NaFe(SeO3)2 (Pna21) by r²SCAN+U → theoretical bandgap energy 2.8 eV
Pb15Zr16MoO48 (P1) by DFT-HSE06 → theoretical bandgap energy 1.9 eV